Simulation summary

c-diindium trioxide, oxygen-site nitrogen adjacent to an interstitial hydrogen atom, spin magnetic moments of 1 and 0 μB in charge states +3 and +2, respectively, metastable in charge state +2 / DD-r²SCAN (remark: it has rearranged away from the named sites; one charge is never the lowest (negative U); the pair isn't bound at some charges; such barriers missed their lab check, and real ones can be far lower) / nonradiative electron capture barrier in the Marcus approximation, charge state +3 before capture: 0.01 eV
β-gallium sesquioxide, oxygen-site sulfur adjacent to a missing gallium atom, mean bond lengths 1.84 Å to the 4 O neighbours of the Ga site and 1.91 Å to the 3 Ga neighbours of the O site, net magnetization 1 μB at charge -2 and 0 μB at charge -3 / DD-r²SCAN (remark: one charge is never the lowest (negative U)) / trap level Et − Ev (2-/3-): 3.71 eV / trap depth Ec − Et (2-/3-): 1.84 eV
4H polytype of SiC (P6₃mc) in which oxygen occupies 1.56% of the silicon sites (7.6×10²⁰ dopants per cm³), dopants neutral and periodically repeated, site with 4 C nearest neighbours (hexagonal), cell held at the undoped r2SCAN lattice, Wyckoff site symmetry m, SOC off / DFT-r2SCAN (remark: not checked against measurements; another form is close in energy, and other methods may prefer it) / v_doped/v_undoped (conduction band velocity, supercell folding corrected, at the filling level for one electron per dopant): 0.98 / Bloch character of the unfolded conduction band at the filling level for one electron per dopant atom: 84 % / projection of the conduction band onto O atoms at the Fermi energy for one electron per dopant atom: 1.4 % / replaced-atom character of the undoped conduction band at the energy corresponding to a filling of one electron per dopant: 1.2 %
gas-phase reaction of RhCl(PF3) with SiHCl3 giving the oxidative-addition product RhH(SiCl3)Cl(PF3) / PBE0-D3(BJ)//ωB97X-D3(BJ) (remark: the same calculation in ωB97M-V missed its lab check on transition metals' reaction enthalpies) / enthalpy change of the reaction at 298 K: -185.9 kJ mol⁻¹
tetragonal ZrO2:Ti (P42/nmc, Ti at 12.5% of cations), in-plane lattice fixed to the polar phase's (111) plane at +2% biaxial strain, most stable orientation of this phase, one Zr28Ti4O64 special quasirandom structure / HSE06 on r²SCAN+rVV10 geometries (remark: not checked against measurements; the tetragonal cell is distorted, and is tetragonal only on average) / theoretical band gap (counting any defect levels): 4.85 eV
amorphous phase of In-Ga-Zn-O with 1:1:2 cation stoichiometry, Ga atom (bonded to 4 O; 2.91 Å from the defect) at an O vacancy (charge +2; the missing O was bonded to 2 Ga and 1 Zn; nearest metals Zn at 2.6 Å, Ga at 2.9 Å, Ga at 3.0 Å, Zn at 3.1 Å and Zn at 3.2 Å) / DFT-r2SCAN (remark: such values missed their lab check; a learned potential made the glass; includes a lasting rearrangement of the glass) / ⁷¹Ga C_Q: 35.2 MHz / η (EFG): 0.43
bare (111)-oriented gold surface, ordered monolayer of the sulfonic acid C10H5F17O3S (R-SO3H → RSO3* + ½ H2, R = 1H,1H,2H,2H-perfluorodecyl), 3.43 molecules per square nanometre, with 1 in the computational cell / rev-vdW-DF2 (remark: without the herringbone reconstruction) / number of gauche defects in the chains: 0 per cell / average number of bonds to the surface: 2 per molecule / average adsorbate–substrate bond length d(O–Au): 2.30 Å
Ti at the coincidence interface between Ru(0001) and bilayer graphene, interfacial area of 0.82 nm² per solute, 13:16 surface-cell matching, rotated 13.9°, strains of -1% and -1% applied to the graphene / r²SCAN+rVV10 (remark: the same calculation in r2SCAN missed its lab check; an idealized interface, with no sites tried inside the graphene) / Rice-Wang strengthening energy per solute atom (negative if embrittling) with the solute on the graphene fracture surface: 5.45 eV / solute-induced change in the work of separation per unit area (solute on the graphene fracture surface): 1.07 J m⁻²